monoclinic Co₂TeO₃ [C2/c] by r2SCAN+U and HSE06 -> static dielectric constant 15.4
hexagonal Sm₃CuSnS₇ [P6₃] by DFT-r2SCAN -> static dielectric constant 15.0